DFT results

beta-Si$_3$N$_4$, H$_{i}$–B$_{Si}$ center, total magnetic moment 0 μB for q = 0 and 1 μB for q = -1, metastable configuration at q = -1
functional: HSE
remark: it has rearranged away from the named sites; one charge is never the lowest (negative U); one vibration describes it poorly; from an extrapolated curve; such values missed their lab check
S$_{HR}$ in charge state -1, from the geometry of charge state 0: 9.5

quartz (SiO$_2$) (space group P3$_2$21), H$_{i}$–Mg$_{Si}$ center, total magnetic moment 0 μB for q = +1 and 1 μB for q = 0, metastable configuration at q = 0
functional: HSE
remark: it has rearranged away from the named sites; a lower electronic state was found; one vibration describes it poorly; such values missed their lab check
S$_{HR}$ in charge state +1, from the geometry of charge state 0: 55
effective phonon energy ħΩ in charge state +1, along the +1/0 configuration coordinate: 48 meV
S$_{HR}$ in charge state 0, from the geometry of charge state +1: 330
effective phonon energy ħΩ in charge state 0, along the +1/0 configuration coordinate: 14 meV